Simulation summary

InGaS2 (P-3m1), atomically thin sheet, 1L
functional: LDA
remark: doubtful: it includes the strain energy of another functional's geometry
formation energy per atom: -0.6 eV/atom